DFT results

| formula | functional | remark | result |
|---|---|---|---|
| vertical Bi2Se3/ZrSeS heterostructure of monolayers | HSE06 with r2SCAN's spin-orbit shift | - | computed bandgap of ZrSeS 1.38 eV; computed bandgap of Bi2Se3 0.915 eV |
| vertical Sb2Te3/WS2 heterostructure of monolayers | HSE06 with r2SCAN's spin-orbit shift | - | computed bandgap of WS2 2.04 eV; computed bandgap of Sb2Te3 0.718 eV |
| vertical SnO/GaS heterostructure of monolayers | HSE06 with r2SCAN's spin-orbit shift | - | computed bandgap of GaS 3.30 eV; computed bandgap of SnO 3.96 eV |
| MoTe2 on WS2 | HSE06 with r2SCAN's spin-orbit shift | - | computed bandgap of WS2 2.04 eV; computed bandgap of MoTe2 1.37 eV |
| vertical CaFI/arsenene heterostructure of monolayers | HSE06 with r2SCAN's spin-orbit shift | - | computed bandgap of arsenene 2.12 eV; computed bandgap of CaFI 5.25 eV |
| vertical Mo0.75W0.25Te2/WSSe heterostructure of monolayers | HSE06 with r2SCAN's spin-orbit shift | - | computed bandgap of WSSe 1.90 eV; computed bandgap of Mo0.75W0.25Te2 1.33 eV |
| vertical MgI2/Sb2Te3 heterostructure of monolayers | HSE06 with r2SCAN's spin-orbit shift | - | computed bandgap of Sb2Te3 0.718 eV; computed bandgap of MgI2 4.25 eV |
| vertical ZrNI/MoSe2 heterostructure of monolayers | HSE06 with r2SCAN's spin-orbit shift | - | computed bandgap of MoSe2 1.79 eV; computed bandgap of ZrNI 1.17 eV |
| vertical SnS/HfS2 heterostructure of monolayers | HSE06 with r2SCAN's spin-orbit shift | - | computed bandgap of HfS2 2.01 eV; computed bandgap of SnS 2.13 eV |
| SiH on GeS | HSE06 with r2SCAN's spin-orbit shift | - | computed bandgap of GeS 2.38 eV; computed bandgap of SiH 2.91 eV |
| vertical AlOCl/GaGeTe heterostructure of monolayers | HSE06 with r2SCAN's spin-orbit shift | - | computed bandgap of GaGeTe 1.58 eV; computed bandgap of AlOCl 7.51 eV |
| vertical LaOBr/HfSe3 heterostructure of monolayers | HSE06 with r2SCAN's spin-orbit shift | - | computed bandgap of HfSe3 1.05 eV; computed bandgap of LaOBr 5.54 eV |
| vertical BiOCl/MoSi2N4 heterostructure of monolayers | HSE06 with r2SCAN's spin-orbit shift | - | computed bandgap of MoSi2N4 2.40 eV; computed bandgap of BiOCl 3.51 eV |
| Mo0.25W0.75Se2 on WSi2N4 | HSE06 with r2SCAN's spin-orbit shift | - | computed bandgap of WSi2N4 2.73 eV; computed bandgap of Mo0.25W0.75Se2 1.74 eV |
| vertical MoTe2/WTe2 heterostructure of monolayers | HSE06 with r2SCAN's spin-orbit shift | - | computed bandgap of WTe2 1.14 eV; computed bandgap of MoTe2 1.37 eV |
| vertical CdCl2/MgPSe3 heterostructure of monolayers | HSE06 with r2SCAN's spin-orbit shift | - | computed bandgap of MgPSe3 3.04 eV; computed bandgap of CdCl2 5.39 eV |
| InOBr on MgAl2Se4 | HSE06 with r2SCAN's spin-orbit shift | - | computed bandgap of MgAl2Se4 2.10 eV; computed bandgap of InOBr 3.65 eV |
| vertical WSi2N4/SnSe2 heterostructure of monolayers | HSE06 with r2SCAN's spin-orbit shift | unreliable, as it has next to no gap | computed bandgap of SnSe2 1.45 eV; computed bandgap of WSi2N4 2.73 eV |
| HfNBr on PbI2 | HSE06 with r2SCAN's spin-orbit shift | - | computed bandgap of PbI2 2.54 eV; computed bandgap of HfNBr 2.97 eV |
| MgCl2 on MoTe2 | HSE06 with r2SCAN's spin-orbit shift | - | computed bandgap of MoTe2 1.37 eV; computed bandgap of MgCl2 7.44 eV |
| vertical HfSeS/HfSe2 heterostructure of monolayers | HSE06 with r2SCAN's spin-orbit shift | - | computed bandgap of HfSe2 1.13 eV; computed bandgap of HfSeS 1.41 eV |
| vertical PbO/Mo0.75W0.25Se2 heterostructure of monolayers | HSE06 with r2SCAN's spin-orbit shift | - | computed bandgap of Mo0.75W0.25Se2 1.78 eV; computed bandgap of PbO 3.56 eV |
| vertical MoSSe/MoS2 heterostructure of monolayers | HSE06 with r2SCAN's spin-orbit shift | - | computed bandgap of MoS2 2.07 eV; computed bandgap of MoSSe 1.94 eV |
| vertical HfNBr/SnS heterostructure of monolayers | HSE06 with r2SCAN's spin-orbit shift | - | computed bandgap of SnS 2.13 eV; computed bandgap of HfNBr 2.97 eV |